Computed values

- ordered In0.75Ga0.25As0.75Sb0.25 in R3m: PBEsol (remark: without LO-TO splitting) ω_max(Γ) 244 cm-1
- NiCu in Pm-3m: r2SCAN (remark: without LO-TO splitting) ω_max(Γ) 273 cm-1
- ordered Al0.75Ga0.25P0.5As0.5 in Amm2, uniaxial strain ∥ [100]: +0.8%: PBEsol (remark: without LO-TO splitting) ω_max(Γ) 417 cm-1
- SrCdO2 in P3121: WC volume per atom 17.8 Å3/atom
- CsCdAs in C2/m, on the lattice of CsZnAs: r2SCAN (remark: without LO-TO splitting) ω_max(Γ) 240 cm-1
- BiSb3In4O12 in Pm: PBEsol electron band mass 0.62 m_e
- VRuPt2 in P4/mmm: AM05 magnetic moment per atom 0.06 Bohr magnetons per atom
- LuCoPO in P4/nmm, -1.5% biaxial strain in the (001) plane: HSE06 calculated bandgap energy 0.00 eV
- Ta2GeC in R3m: LDA volume per atom 13.6 Å3/atom
- Li3Co4Ni2Ge3 in Imm2: PET-OMat-S (machine-learned potential) bulk elastic modulus 146 GPa
- W2RuPt in I4/mmm: HSE06 volume per atom 14.8 Å3/atom
- CsLuO2 in P63/mmc: MACE-MPA-0 (machine-learned potential) shear modulus (VRH average) 49.74 GPa, Young's modulus E in the Hill approximation 125.9 GPa, C11 188.8 GPa, C12 56.10 GPa, C13 37.85 GPa, C33 166.5 GPa